{"formula": "polar orthorhombic (Pca21) Hf0.5Zr0.5O2 with Si on 6.25% of the cation sites", "case": "clamped to the polar phase's (001) plane at +1% biaxial strain, in its own lowest orientation, one quasi-random Hf15Zr15Si2O64 cell", "xc": "HSE06 on r²SCAN+rVV10 geometries", "remark": "not checked against measurements", "E_rel (reference: monoclinic film) [meV per formula unit]": 58.5}